Calculated properties

the aqueous cleavage of the In-O bond of In(OH)2(H2O)-OGa(OH)2(H2O) (a cluster model of an oxide of In, Ga, Zn or Sn, such as IGZO or ITO) by HF2⁻, 3 further explicit waters, etchant at 1 mol/L, a path on which the metal first binds the new group by PBE0-D3(BJ)/SMD//B3LYP-D4 (remark: this method missed its lab check; includes the metal's uptake of water; the metal may hold too few waters; forms with a further bridge, which can be much lower, were left out) => Gibbs energy of the product complex relative to the separated reactants (25 °C) -48.0 kJ/mol
H2F3⁻ attack on the phosphosilicate glass (PSG) model cluster Si(OH)3-OPO(OH)2 in water with rupture of the Si–O bond, 3 further explicit waters, etchant at 1 mol/L, associative path by r2SCAN-D4/SMD//B3LYP-D4 (remark: this method missed its lab check) => Gibbs energy of the product complex relative to the separated reactants (25 °C) -50.6 kJ/mol
aqueous-phase scission of the Si-N linkage of the cluster Si(OH)3-NHSi(OH)3 (model for Si3N4) by HO2⁻, keeping the anion's O-O bond unbroken, 3 further explicit waters, etchant at 1 mol/L, associative path by ωB97M-V/C-PCM//B3LYP-D4 (remark: this method missed its lab check) => Gibbs energy of the product complex relative to the separated reactants (25 °C) -52.5 kJ/mol
aqueous-phase scission of the silicon–germanium bond in SiH2(GeH3)-GeH3 (a molecular model for SiGe) by the OH⁻ ion, 2 further explicit waters, etchant at 1 mol/L, associative path by ωB97M-V/C-PCM//B3LYP-D4 (remark: this method missed its lab check) => Gibbs energy of the product complex relative to the separated reactants (25 °C) -66.4 kJ/mol
the aqueous cleavage of the Si-B bond of SiF3-BH3⁻ (a cluster model of boron-doped silicon) by HF2⁻, 3 further explicit waters, etchant at 1 mol/L, associative path by PBE0-D3(BJ)/SMD//B3LYP-D4 (remark: this method missed its lab check; continuum solvation is poor at so high a charge) => Gibbs energy of the product complex relative to the separated reactants (25 °C) -66.8 kJ/mol
aqueous cleavage of the Si-O bond of Si(OH)3-OAs(OH)2 (a cluster model of arsenic-doped oxide) by HF with HCl, 3 further explicit waters, etchant at 1 mol/L, its parts already together, associative path by r2SCAN-D4/SMD//B3LYP-D4 (remark: this method missed its lab check) => Gibbs energy of the product complex relative to the separated reactants (25 °C) -15.4 kJ/mol
aqueous cleavage of the Si-Si bond of SiH(NH2)2-SiH3 (a cluster model of silicon-rich nitride) by F⁻, 3 further explicit waters, etchant at 1 mol/L, associative path by ωB97M-V/C-PCM//B3LYP-D4 (remark: this method missed its lab check) => Gibbs energy of the product complex relative to the separated reactants (25 °C) -76.6 kJ/mol
H3PO4-induced splitting of Ge(OGeH3)2(OH)-OGeH3 (GeO2 model cluster) at its Ge–O bond under aqueous conditions, 3 further explicit waters, etchant at 1 mol/L, associative path by r2SCAN-D4/SMD//B3LYP-D4 (remark: this method missed its lab check) => Gibbs energy of the product complex relative to the separated reactants (25 °C) 9.6 kJ/mol
H3PO4(aq) cleavage of Si-O in Si(C2H5)(OH)2-OSiH3, a model cluster for a low-k film or a monolayer of silane, 3 further explicit waters, etchant at 1 mol/L, associative path by r2SCAN-D4/SMD//B3LYP-D4 (remark: this method missed its lab check) => Gibbs energy of the product complex relative to the separated reactants (25 °C) 20.7 kJ/mol
the aqueous cleavage of the Ge-Ge bond of Ge(OGeH3)3-GeH3 (a cluster model of germanium under its native oxide) by F⁻, 3 further explicit waters, etchant at 1 mol/L, associative path by PBE0-D3(BJ)/SMD//B3LYP-D4 (remark: this method missed its lab check) => Gibbs energy of the product complex relative to the separated reactants (25 °C) 37.8 kJ/mol
Si–Si cleavage step in silicon wet etching by aqueous HF2⁻ with NH4⁺ (cluster model SiH2F-SiH3), 3 further explicit waters, etchant at 1 mol/L, its parts already together, associative path by LC-ωPBE-D3(BJ)/SMD//B3LYP-D4 (remark: this method missed its lab check) => Gibbs energy of the product complex relative to the separated reactants (25 °C) -107.0 kJ/mol
tin silicate model compound SiF3-OSn(OH)3 undergoing neutral Si–O hydrolysis in aqueous medium, 3 further explicit waters, in pure water, associative path by PBE0-D3(BJ)/SMD//B3LYP-D4 (remark: this method missed its lab check; includes the metal's uptake of water; the metal may hold too few waters; forms with a further bridge, which can be much lower, were left out) => Gibbs energy of the product complex relative to the separated reactants (25 °C) -23.9 kJ/mol
Si–O bond-breaking step in the wet etching of SiO2 (modeled by the Si(OH)2F-OSiH3 cluster) by aqueous HF with H3PO4, 3 further explicit waters, etchant at 1 mol/L, its parts already together, associative path by ωB97M-V/C-PCM//B3LYP-D4 (remark: this method missed its lab check) => Gibbs energy of the product complex relative to the separated reactants (25 °C) 25.4 kJ/mol
Ge–Si bond oxidation by aqueous H2O2/HF in the Ge(SiH3)2(OH)-SiH3 cluster model of SiGe, 3 further explicit waters, etchant at 1 mol/L, its parts already together, multistep oxidation by PBE0-D3(BJ)/SMD//B3LYP-D4 (remark: this method missed its lab check) => Gibbs energy of the product complex relative to the separated reactants (25 °C) -413.2 kJ/mol
the aqueous cleavage of the Si-C bond of Si(OH)2F-CH3 (a cluster model of a low-k organosilicate) by two HF, 3 further explicit waters, etchant at 1 mol/L, its parts already together, associative path by ωB97M-V/SMD//B3LYP-D4 (remark: this method missed its lab check) => Gibbs energy of the product complex relative to the separated reactants (25 °C) -86.7 kJ/mol
GeH(GeH3)2-H + Cl2 reaction (Ge–H oxidation, aqueous, Ge cluster model), 3 further explicit waters, etchant at 1 mol/L, one-step oxidation by r2SCAN-D4/SMD//B3LYP-D4 (remark: this method missed its lab check) => Gibbs energy of the product complex relative to the separated reactants (25 °C) -270.4 kJ/mol